Simulation summary

crystal & symmetry & functional & formation energy from the elements [eV atom⁻¹] & experimental value \\
\hline
monoclinic As$_{2}$Te$_{3}$ & P2$_{1}$/c, #14 & r2SCAN+rVV10 & 0.02 & As2Te3 (C2/m): formation enthalpy -9 kcal/mol (298 K) \\
CoGaNbO6 & P21/c & r2SCAN+U & -2.05 & - \\
Cu2IrO4 & P4122 & r2SCAN & -0.71 & - \\
trigonal SbSI & P3m1, #156 & optB86b-vdW & -0.29 & SbSI (phase not stated): formation enthalpy -25.4 kcal/mol (vapour pressure measurement) \\